lanthanum lutetium yttrium oxide La₂LuYO₆ in Pm, monoclinic; PBEsol; average distance between La and its 7 nearest neighbours 2.507 Å; average distance between Lu and its 7 nearest neighbours 2.341 Å
lanthanum yttrium oxide LaYO₃ in C2/m, monoclinic; PBEsol; average distance between La and its 7 nearest neighbours 2.466 Å
LaScY2O6 in Cm; PBEsol; average distance between La and its 7 nearest neighbours 2.442 Å; average distance between Sc and its 7 nearest neighbours 2.302 Å